DFT results

According to SCAN+rVV10, a neutral indium monovacancy (site 2 of 4) in In4NAs3 in P2_1, No. 4 (32-atom cell, from the pure elements) (remark: doubtful: it includes the strain energy of another functional's geometry) has a defect formation enthalpy ΔH_f of 2.02 eV.
At the HSE06 level, La6Mn2InGaS14 in P3, No. 143 (remark: not the ground state) shows a speed of sound (shear waves, polycrystal) of 2.496 km/s and an elastic Debye temperature θ_D of 288.6 K.
At the HSE06 level, neutral tin on the thallium site in TlSnCl3 in R3c, No. 161 (30-atom cell) shows a calculated maximum gap around the Fermi energy of 1.514 eV, a calculated energy gap between occupied and unoccupied states of 1.168 eV, a total magnetization of the cell of 1 μ_B and a maximum spin magnetic moment on a single atom of 0.290 μ_B.
According to HISS, LiNbOsSn in F-43m has a calculated minimum direct band gap of 2.096 eV and a hole effective mass (harmonic mean over directions) of 0.430 mₑ.